Simulation summary

SrGa2S2Se2 in Cccm, No. 66 was studied in HSE06+BSE, where its BSE refractive index at 589 nm equals 2.556.
the V-Mo-Au compound V2MoAu in P4/mmm, No. 123 was studied in r2SCAN+SOC, where its DOS near E_F (about ±0.2 eV) equals 1.063 states/eV per atom and its average v_F equals 2.606 10⁵ m/s.
Within DFT (r2SCAN), zinc-blende lead(II) telluride is found to have a highest Γ-point phonon frequency of the simulation cell of 103.2 1/cm.
SrAu2AgZn2 in C2/m was studied in DFT (r2SCAN), where its unit cell dimension a equals 7.759 angstrom, its b-axis lattice constant equals 4.497 angstrom, its unit-cell edge length c equals 7.099 angstrom, its volumetric mass density equals 9.656 g/cc, its average nearest-neighbor distance ⟨d_NN⟩ equals 2.763 angstrom and its mean nearest-neighbour (NN) distance of strontium for a coordination number of 14 equals 3.419 angstrom.
Within rVV10, 2H-tungsten telluride in P6_3/mmc, No. 194 (uniaxial strain ∥ [0001]: -1.6%) (remark: without LO-TO splitting) is found to have a highest optical phonon frequency at Γ of 232 1/cm.
the Ta-Ru-Co compound TaRuCo in P6_3/mmc, No. 194 was studied in hybrid DFT (HSE06), where its cell volume per atom equals 13 A^3/atom.
Within hybrid DFT (HSE06), MgGeP2 in Pna21 is found to have a theoretical lowest direct bandgap of 2.399 eV. In the lab, MgGeP2 (sphalerite, F-43m) shows a band gap of 2.0 eV.
Within SCAN, LaYGaAl in Amm2 is found to have a cell volume per atom of 27 A^3/atom.
CsHSe in P2_1/m, No. 11 was studied in DFT (r2SCAN), where its orientationally averaged effective hole mass (harmonic average) equals 1.024 m0.
Li5Cl4F in R-3m, No. 166 was studied in DFT (r2SCAN) (remark: without LO-TO splitting), where its highest optical phonon frequency at Γ equals 450 1/cm.
Within hybrid DFT (HSE06), the Zr-Mo compound ZrMo in P4/nmm, No. 129 is found to have a DOS near E_F (about ±0.2 eV) of 0.810 states/eV per atom.
Within DFT (PBEsol), B2 PdCu in Pm-3m, No. 221 (remark: without LO-TO splitting) is found to have a highest optical phonon frequency at Γ of 223 1/cm.
TaMn2 in I4/mmm was studied in HSE12+SOC, where its theoretical energy band gap equals 0.0 eV.
Within TASK, HP3-silicon disulfide is found to have a theoretical lowest direct bandgap of 4.472 eV.
the La-Y-Co compound LaYCo in Immm, No. 71 (at a pressure of 4 GPa) was studied in DFT (r2SCAN), where its unit cell dimension a equals 3.545 angstrom, its b-axis lattice constant equals 6.945 angstrom, its unit-cell edge length c equals 11.70 angstrom, its volumetric mass density equals 6.614 g/cc, its average nearest-neighbor distance ⟨d_NN⟩ equals 2.627 angstrom and its shortest Co nearest-neighbour distance equals 2.542 angstrom.
CsHS3 in P2_1, No. 4 was studied in PBE0, where its theoretical energy band gap equals 3.6 eV.
TiGe in Immm was studied in v2-sregTM, where its theoretical energy band gap equals 0.0 eV.
Within DFT (PBEsol), Nb2CN in P3m1, No. 156 is found to have a lowest zone-center optical phonon frequency (negative if imaginary) of 112.6 1/cm.
PbS2 (lead(IV) sulfide) in I4/mcm, No. 140 was studied in r2SCANh, where its cell volume per atom equals 24 A^3/atom.
the Sr-La-Au compound SrLaAu4 in Cmmm, No. 65 was studied in hybrid DFT (HSE06), where its cell volume per atom equals 26 A^3/atom.
TiGeO4 in I-4m2 (on the lattice of TiSnO4) was studied in DFT (r2SCAN) (remark: without LO-TO splitting), where its highest optical phonon frequency at Γ equals 620 1/cm.
Within DFT (PBEsol), Ga2Al5As5Sb2 in R3m, No. 160 is found to have a K_0 of 65 GPa.
Within PET-OMAD-S (machine-learned potential), magnesium cobalt germanide (MgCoGe) in P4/nmm, No. 129 (ε_biax = +0.75% in the (001) plane) is found to have a lowest zone-center optical phonon frequency (negative if imaginary) of 138.7 1/cm.
Within r2SCAN+rVV10, ordered KVBr2.5Cl0.5 in Amm2, No. 38 (remark: not the ground state) is found to have a highest spin moment of any atom of 2.602 μB.